First-principles data

formula, case, functional, remark, result
M-phase (P21/c) ZrO2 (-101) film with 8 layers of metal ions and vacuum on both sides, "NH substituted for O on both faces, 3 per face per 35 Å² cell", PBEsol on r2SCAN+rVV10 geometries, not checked against measurements, "γ_surf (mean of both faces, relative to the crystal and free NH3 and H2O at 0 K) 2.6 J m-2; energy measured from bulk monoclinic (P21/c) and reservoirs of free NH3 and H2O at 0 K 712.2 meV per cation; total-energy change per substitution of NH for O on the bare film, with uptake of NH3 and release of H2O (negative when energetically favoured) 0.912 eV"
M-phase (P21/c) HfO2 (011) film with 8 layers of metal ions and vacuum on both sides, with 4 adsorbed H2O per face in a 37 Å² surface unit cell, r2SCAN on r2SCAN+rVV10 geometries, the same calculation in r2SCAN+rVV10 missed its lab check, "γ_surf (mean of both faces, relative to the crystal and free H2O at 0 K) -0.5 J m-2; E_ads per H2O on the clean slab (negative if exothermic) -1.332 eV"
M-phase (P21/c) Hf0.5Zr0.5O2 (-101) film with 8 layers of metal ions and vacuum on both sides, "ordered in alternate Hf and Zr planes, both in-plane lattice constants strained by +1.5%, zero adsorbate coverage", HSE06 on r2SCAN+rVV10 geometries, not checked against measurements, "γ_surf (mean of both faces, relative to the equally strained crystal) 1.3 J m-2; total energy minus that of the strain-free bulk P21/c structure 401.0 meV per cation; energy of the bulk counterpart under the same strain above the strain-free bulk P21/c phase 23.9 meV per cation; absolute vacuum-level difference between the two surfaces 0.00 eV"